Simulation summary

monoclinic Mn2GeSe5 (Pm) / r²SCAN+rVV10 / formation energy: -0.55 eV atom⁻¹
cubic Cs3RbAu4 (Im-3m) / r2SCAN meta-GGA / formation energy: -0.35 eV atom⁻¹
PdCu2Sb2 (P21/m) / DFT (PBEsol) / net magnetization: 0.00 μ_B/atom
monoclinic CaNi3Se4 (P2_1/c) / r2SCAN meta-GGA / theoretical band gap: 0.00 eV
hexagonal NaCdAs (P6_3mc) / r²SCAN+rVV10 / net magnetization: 0.00 μ_B/atom
rhombohedral CrTi3Se6S2 (R-3m) / r²SCAN+rVV10 / elastic shear modulus: 20 GPa / E: 54 GPa
rhombohedral Bi6IrO12 (R-3) / HSE06 hybrid DFT (remark: the magnetic order is undecided) / net magnetization: 0.00 μ_B/atom
trigonal AlTiN (P3m1) / r2SCAN meta-GGA / mass density: 3.89 g/cm³ / energy above the convex hull of competing phases: 155 meV per atom / atomisation energy per atom: 5.61 eV atom⁻¹ / electronic DOS g(E_F): 0.40 per eV per atom
tetragonal PtSnO (P4_2/mmc) / r²SCAN+rVV10 / cell volume per atom: 15.9 Å^3/atom
Ruddlesden-Popper Sr3Cr2O7 (I4/mmm) / r2SCAN meta-GGA / largest atom-resolved magnetic moment: 1.59 μB / magnetization: 0.00 T / magnitude of the spin polarisation P at the Fermi energy: 0.00 %
Sr3MnO4 (Pca21) / HSE06 hybrid DFT / theoretical direct gap E_g^dir: 2.86 eV
monoclinic Fe2Al7Si2 (P2_1/c) / r2SCAN meta-GGA / incompressibility: 125 GPa